A boron dopant on a gallium site complexed with an iron dopant on a gallium site in gallium nitride (net spin moment: 4 μB for charge +1, 5 μB for charge 0) was studied in HISS + one-dimensional multiphonon theory with HSE06 coupling (remark: may be a broken-symmetry spin state; the carrier changes its orbital on the way; from an extrapolated curve; such values missed their lab check badly, and real capture can be far faster), where its direct MPE hole capture cross section at room temperature (initial charge 0) equals 3e-17 cm².

Within HSE06 + one-dimensional multiphonon theory, Zn on Ga's site next to a vacancy of Ga in InGaZnO4 (P2/m) (with its cations ordered, net spin 0 μB at charge -2 and 1 μB at charge -3, in a metastable form at charge -2) (remark: one charge is never the lowest (negative U); may be a broken-symmetry spin state; the pair isn't bound at some charges; the carrier changes its orbital on the way; from an extrapolated curve; near or past the s-wave limit, so it only shows fast capture; such values missed their lab check badly, and real capture can be far faster) is found to have a direct MPE hole capture cross section at room temperature (initial charge -3) of 1.7e-13 cm², a direct MPE hole capture cross section at 150 K (initial charge -3) of 2.6e-13 cm², a direct MPE hole capture cross section at 450 K (initial charge -3) of 1.3e-13 cm², a direct multiphonon hole capture coefficient at room temperature for the defect in charge state -3 of 1.4e-06 cm³/s and a thermal activation energy of σp near 300 K, hole capture by the defect in charge state -3 of -0.02 eV.